Simulation summary

rearranged form of amorphous Si3N4 with NH2 and NH, one impact of a neutral 25 eV He atom, incident along the normal, aimed at a point 0.1 Å from the highest Si atom, on a line that passes 0.60 Å from H 0.7 Å above the top and 0.66 Å from N at the top, slab at 0 K by r2SCAN molecular dynamics (remark: one trajectory, not a mean; a learned potential made the glass) -> energy of the most energetic H recoil in the target 3.58 eV